| compound | symmetry | case | functional | remark | result |
|---|---|---|---|---|---|
| amorphous ternary oxide containing indium and zinc in a mole ratio of 1 to 3 | - | Zn atom (bonded to 5 O; 3.01 Å from the defect) at an O vacancy (charge +2; the missing O was bonded to 4 Zn; nearest metals Zn at 1.8 Å, Zn at 1.9 Å, Zn at 2.0 Å, Zn at 2.1 Å and Zn at 3.0 Å) | DFT-r2SCAN | not checked against measurements; a learned potential made the glass; without the cell's charged background, about 0.2 eV higher per unit of positive charge; with the core hole its sign may differ | initial-state Zn 1s binding-energy shift (relative to its element's mean in the defect-free film) -0.14 eV; initial-state Zn 1s binding-energy shift (relative to the same atom without the defect) -0.07 eV |
| cyclo[CH(SiI)CHCHCHCH] ring on Si-terminated C49-TiSi2(021) with lattice constants a < c < b | - | - | optB88-vdW//rev-vdW-DF2 | the same calculation in rev-vdW-DF2 missed its lab check; some starts fell apart, so it may be short-lived | formation energy (against HI(g), SiH4(g), CH4(g) and H2(g)) 3.75 eV |
| (0001)-oriented α-Al2O3 with its surface hydroxylated to 15.3 bridging OH per nm² | - | Si atom (in SiH2; bonded to 2 H, and to 2 O of the surface) of the adsorbed product of the step O-H* + O-SiH3* → (O)2SiH2* + H2 (earlier: SiH3(NiPr2) binds at O-H and loses NiPr2 as HNiPr2), at a coverage of 0.73/nm² | PBEsol ΔSCF on r²SCAN+rVV10 geometries | not checked against measurements; the product may have lower forms | core-level Si 2p3/2 binding-energy shift (relative to Si bonded to 3 H and N in gaseous SiH3(NiPr2)) -1.00 eV |
| monoclinic ZrO2 | P21/c | Al on Zr's site next to Si on Zr's site, charge 0, spin 1/2, about C1 symmetry, nucleus: Zr with 7 O at 2.04 to 2.36 Å, 2.16 Å from the atom with the most spin | DFT-HSE06 | a lower, rearranged state exists; the isotropic part lacks core polarization | axial ⁹¹Zr hyperfine coupling b (A∥ = a + 2b) -0.45 MHz |
| gaseous MoH(SiH2Cl)CpCl(CO)2 | - | - | ωB97X-D3(BJ) | - | dipole moment 5.24 D |
| elementary step CH3CHCH2* → CH2CHCH2* + H* on the Cl-precovered (5.1 per nm²) Si-terminated IrSi(011) surface, axes b < a < c | - | A = 1.57 nm² | RPBE//rev-vdW-DF2 | the layer rearranges into a higher form than its reference, and a lower one may exist; any barrier to entering the layer is left out | energy of the transition state relative to the gas-phase reactant 1.38 eV |
| a-In–Ga–Zn–O with cation ratio In:Ga:Zn = 10:1:1 | - | O atom (bonded to 2 In and 1 Zn; 3.23 Å from the defect) at an O vacancy with one H 2.5 Å away (charge -1; as H on metal; the missing O was bonded to 2 In and 1 Ga; the metals nearest to the vacant site are In at 1.4 Å, Ga at 1.6 Å, In at 2.2 Å, In at 3.2 Å and In at 3.5 Å) | DFT-r2SCAN | such values missed their lab check; a learned potential made the glass; metals trap two of the electrons, and in HSE06 such forms are almost never as stable as charge +1 | quadrupole coupling C_Q of ¹⁷O 4.15 MHz; field-gradient asymmetry η 0.39 |
| α-cristobalite SiO2(101) with 2.4 OSiMe3 and 2.4 OH per nm² | - | reaction O-H* + ZnEt2 → O-ZnEt* + C2H6 (first ligand exchange), 1.63 nm² cell | transition-state theory on RPBE//r²SCAN+rVV10 | r2SCAN+rVV10 missed its lab check on barriers | log10 of the rate of crossing the barrier in s⁻¹ (from the gas at 1 Torr, per free site, 100 °C) -27.1; log10 of the rate of crossing the barrier in s⁻¹ (from the gas at 1 Torr, per free site, 200 °C) -21.5; log10 of the rate of crossing the barrier in s⁻¹ (from the gas at 1 Torr, per free site, 300 °C) -17.9; log10 of the rate of crossing the barrier in s⁻¹ (from the gas at 1 Torr, per free site, 400 °C) -15.3 |
| F-terminated bixbyite Y2O3(111) (fluorinated, 3.1 bridging F nm⁻²) with an additional 4.1 HF nm⁻² adsorbed | - | cell area 1.94 nm² | r²SCAN+rVV10 | a rebuilt layer, which a real surface needn't reach; from a provisional projection | mean ICOHP of the intact back bonds to F, O before the modification (surface Y bonded to 1 F of the added atoms) -3.57 eV; mean ICOHP of the intact back bonds to F, O after the modification (surface Y bonded to 1 F of the added atoms) -3.25 eV |
| dissociation of surface-bound SiI2OCH(CH2N(CH3)2)(CH3) into surface-bound 1-dimethylamino-2-propoxide (dmap) and SiI2 on Ni/Si-terminated NiSi(010) (axes b < a < c) | - | dmap: 1-dimethylamino-2-propoxide | r²SCAN+rVV10//rev-vdW-DF2 | not checked against measurements; the surface itself rearranges | reaction energy (each species adsorbed separately) -0.75 eV |
| a-In–Ga–Zn–O with cation ratio In:Ga:Zn = 5:1:6 | - | O atom (bonded to 1 In and 3 Zn; 3.70 Å from the defect) at interstitial H (charge -1; as H on metal; nearest metals Zn at 1.7 Å, Zn at 1.8 Å, Zn at 2.9 Å, Zn at 2.9 Å and In at 3.1 Å) | DFT-r2SCAN | such values missed their lab check; a learned potential made the glass; usually not the lowest form at this charge | quadrupole coupling C_Q of ¹⁷O -4.80 MHz; field-gradient asymmetry η 0.52 |
| RuAl(110) with 4.0 F per nm² on its terrace | - | etch step *RuF + *F → RuF2(g) (the Ru is an adatom, and takes F from the terrace), 1.00 nm² cell | r²SCAN+rVV10 | not checked against measurements; its electronic state is in doubt; r2SCAN+rVV10's magnetism here may be an artefact | reaction energy (to the adsorbed products, before desorption) 1.03 eV |
| a-In–Ga–Zn–O with cation ratio In:Ga:Zn = 5:1:3 | - | In atom (with a share of the trapped electrons; neighbours O at 2.14, 2.26, 2.28, 2.34 and 2.39 Å; nearest metal In at 2.86 Å; 2.01 Å from the defect) at an O vacancy holding one H (charge -1; as H on metal; the missing O was bonded to 3 In and 1 Zn; nearest metals In at 2.0 Å, In at 2.0 Å, Zn at 2.3 Å, In at 2.5 Å and In at 3.7 Å) | HSE06 on r²SCAN geometries | such values missed their lab check, which had only other elements; a learned potential made the glass; it may ionize in a larger cell; metals trap two of the electrons, and in HSE06 such forms are almost never as stable as charge +1 | quadrupole coupling C_Q of ¹¹⁵In -252 MHz; field-gradient asymmetry η 0.36 |
| MgZn7Se8 | F-43m | P on Zn's site, an ordered alloy, on the 24g site with 4 Se neighbours at a mean 2.46 Å | DFT-HSE06 | - | distance from the P atom to its nearest neighbour, Se (charge 0) 2.41 Å; displacement of the P atom from the lattice site (charge 0) 0.75 Å; distance from the P atom to its nearest neighbour, Zn (charge -1) 2.40 Å; displacement of the P atom from the lattice site (charge -1) 0.85 Å |
| Na and Ga co-doped wurtzite ZnO (16.7% and 16.7% of cation sites, respectively) | - | 0 GPa, one Zn32Na8Ga8O48 quasirandom supercell, spatially uniform +P to −P switching through P6_3/mmc | r²SCAN+rVV10 | - | volume per cation site (at the transition state) 23.04 Å³; c/a ratio (at the transition state) 1.302; calculated band gap (at the transition state) 1.05 eV |
| added In atom in a-TiSi | - | inserted into the largest voids, then relaxed, average over sites | PBEsol on r²SCAN geometries | not checked against measurements; a learned potential made the glass | solution energy (against bulk In) 1.46 eV |
| the gas-phase ligand exchange TaCp(CO)4 + AlH3 → TaH(CO)4 + AlH2Cp | - | - | ωB97X-D3(BJ) | - | reaction entropy at 298 K and 1 bar 37.2 J/(mol K); zero-point contribution to the reaction enthalpy -2.2 kJ/mol |
| Mg and Ta co-doped wurtzite GaN (16.7% and 8.33% of cation sites, respectively) | - | 0 GPa, one Ga36Mg8Ta4N48 quasirandom supercell, spatially uniform +P to −P switching through P6_3/mmc | DFT-PBEsol | the same calculation in r2SCAN+rVV10 missed its lab check; real films switch at far lower fields | intrinsic coercive field from the path's steepest slope (forward) 30.5 MV/cm; intrinsic coercive field from the path's steepest slope (backward) 29.1 MV/cm |
| excess hydrogen atom in a-Ru37Ta37N26 | - | in one cell, at the most stable site, with nearby atoms Ru 1.74, Ru 1.75, Ta 2.17 Å away | DFT-r2SCAN | a learned potential made the glass | vibrational frequency of H in the fixed host (lowest of three modes) 545 cm⁻¹; vibrational frequency of H in the fixed host (middle of three modes) 1274 cm⁻¹; vibrational frequency of H in the fixed host (highest of three modes) 1427 cm⁻¹ |
| Mg and Ti co-doped wurtzite AlN (16.7% and 16.7% of cation sites, respectively) | - | (0001) film, -3% biaxial strain, one Al32Mg8Ti8N48 SQS, lowest-barrier unconstrained switching path found, 48 f.u. | r²SCAN+rVV10 | not checked against measurements | switching barrier 83.6 meV per formula unit |
| clean MgO(100) | - | reaction ZnEt2 → ZnEt* + Et* (dissociative adsorption), surface supercell of 1.41 nm² | rev-vdW-DF2//r²SCAN+rVV10 | not checked against measurements | adsorption energy before reaction (negative if bound) -0.62 eV |
| amorphous form of In2O3 | - | O atom (bonded to 3 In; 2.70 Å from the defect) at an O vacancy holding one H (charge +1; as H on metal; the missing O was bonded to 4 In; nearest metals In at 2.2 Å, In at 2.3 Å, In at 2.3 Å, In at 2.6 Å and In at 3.9 Å) | DFT-r2SCAN | such values missed their lab check; a learned potential made the glass | quadrupole coupling C_Q of ¹⁷O 3.69 MHz; field-gradient asymmetry η 0.81 |
| CoSi2 | Fm-3m | one extra C atom, kick-out configuration on an Co site | DFT-r2SCAN | another form may be the real one; probably only metastable against splitting into two defects | distance from the C defect atom to the nearest Co site of the perfect lattice 0.62 Å |
| V_O + F near the interface of o-Hf0.5Zr0.5O2(100) on amorphous SiO2 | - | 1.8 Å from interface 2, on the orthorhombic Hf0.5Zr0.5O2 side | DFT-r2SCAN | one site in one model; shallow levels aren't counted | stable charge across the gap of orthorhombic Hf0.5Zr0.5O2 1 e |